Computed values

| Compound | Space group | System | Functional | Result |
|---|---|---|---|---|
| GaB2P2Sb | P3m1 | (11-20) surface, 9.0 Å film | r²SCAN | mean distance to the nearest neighbour 2.059 Å; distance between the film's outermost nuclei 8.080 Å; shortest distance between two atoms 1.901 Å |
| RbCl2F | P4/mmm | (110) surface, 14.0 Å film | HSE | mean distance to the nearest neighbour 2.331 Å; distance between the film's outermost nuclei 11.53 Å; shortest distance between two atoms 2.029 Å |
| Ge2Bi2Se5 | P-3m1 | sheet, 2 layers | r2SCAN+rVV10 | mean distance to the nearest neighbour 2.826 Å; height between the outermost atoms 29.82 Å; mean spacing of the layers 16.33 Å |
| Y3NiIn5 | - | (10-10) surface slab, film thickness ~13 Å, plane indexed on the ordered lattice, Cd replacing the outermost In atoms | GGA-PBEsol | mean distance to the nearest neighbour 2.802 Å; height between the outermost atoms 10.96 Å; distance from a replaced site to the nearest atom of the rest of the film 2.895 Å |
| YCo4Sn2Ge4 | I-42m | (001) facet, 4.2-Å-thick slab | r²SCAN | mean distance to the nearest neighbour 2.464 Å; distance between the film's outermost nuclei 3.626 Å; shortest distance between two atoms 2.375 Å |
| PdPtGe | P4/nmm | (100) facet, 7.7-Å-thick slab | r²SCAN | mean distance to the nearest neighbour 2.451 Å; distance between the film's outermost nuclei 5.984 Å; shortest distance between two atoms 2.436 Å |
| YPt4Ge | Pmma | (001) facet, 20.5-Å-thick slab | r²SCAN | mean distance to the nearest neighbour 2.595 Å; distance between the film's outermost nuclei 18.59 Å; shortest distance between two atoms 2.440 Å |
| VN | I4_1md | (110) facet, 6.6-Å-thick slab | r²SCAN | mean distance to the nearest neighbour 1.992 Å; distance between the film's outermost nuclei 5.675 Å; shortest distance between two atoms 1.922 Å |